DFT results

When a substitutional tin impurity at the yttrium site in C-type yttrium(III) oxide (charge 0, spin 1/2, on the Y site with 6 O at a mean 2.28 Å, about S6 symmetry, nucleus: Y with 6 O at 2.25 to 2.33 Å, 4.0 Å from the atom with the most spin, mean of 6 alike) is calculated with r2SCAN on HSE06 geometries (remark: this charge is never the stable one; the isotropic part lacks core polarization), the isotropic part of the ⁸⁹Y hyperfine tensor is -3.55 MHz and the A$_{dip}$(⁸⁹Y) (A∥ = A$_{iso}$ + 2A_dip) is -0.30 MHz.